Simulation summary

At the DFT-r2SCAN level, tetragonal Mn₃Ga (+2% [001] uniaxial strain) shows a density of states within about 0.2 eV of the Fermi level of 0.534 states/eV per atom, a mean Fermi velocity of 3.372 10⁵ m/s, a spin polarisation near the Fermi level of -66.33 %, a largest spin moment on one atom of 3.818 μB, an energy relative to the unstrained cell of 1.948 meV/atom and a uniaxial stress, positive in tension of 2.454 GPa. In experiments on unstrained Mn3Ga (D0_22, I4/mmm), the ordered moment is 3.29 μB (for Mn, 2b site, total magnitude, tilted 21 deg from c-axis, neutron diffraction).
At the DFT-HSE06 level, Mg₂ZnCdPt₂O₈ (space group Imm2, no. 44) (under uniaxial strain of +1% in the [010] direction, other dimensions fixed) shows a calculated band gap of 2.70 eV.
At the DFT-PBEsol level, gold bismuth oxide (AuBiO₂) (space group C2/m, no. 12) (remark: without LO-TO splitting) shows a highest zone-center phonon of 645 cm⁻¹.
At the OFR2 level, LaPtGe2Al (space group I4mm) shows a volume of 19.8 Å³ per atom.